First-principles data

When Au2 Sb1 Sr2 in C2/m, monoclinic is calculated with LDA, the density of electronic states g(E) within roughly 0.4 eV on either side of the Fermi level is 0.459 states/eV per atom.
When Hf4 P1 Si1 (101) in P4/mcc, tetragonal (6.0 Å thick film) is calculated with PBEsol, the density of electronic states g(E) within roughly 0.2 eV on either side of the Fermi level is 0.820 states/eV per atom.
When Ge1 Mn1 Sc1 (001) in P4/nmm, tetragonal (6.7 Å thick film) is calculated with r²SCAN (remark: doubtful), the work function φ is 2.9 eV.
When a freestanding sheet of I6 In1 Lu1 in C2, monoclinic (1-layer-thick film) is calculated with HSE06+D3, the calculated E$_g$^dir is 2.777 eV and the direction-averaged hole mass m$_h$ (harmonic mean) is 0.666 m₀.
When C3 Ti2 V2 (001) in C2/m, monoclinic (14.8 Å thick film) is calculated with HSE06 (remark: doubtful: it includes the strain energy of another functional's geometry), the surface energy per unit area is 2.4 J/m2.
We ran r²SCAN on Ag1 Sc1 Se4 Sn2 in P2/m, monoclinic and found that its a-axis length is 7.090 Å, its unit-cell parameter b is 4.075 Å and its unit cell dimension c is 7.188 Å.
When Br1 I1 Nb1 Se2 in P$\bar{1}$, triclinic is calculated with r²SCAN+rVV10, the atomic volume is 28 Å3/atom.
We ran r²SCAN on double perovskite Ba$_2$YOsO$_6$ (110) (8.8 Å thick film) (remark: not the ground state) and found that its surface energy per unit area is 1.6 J/m2.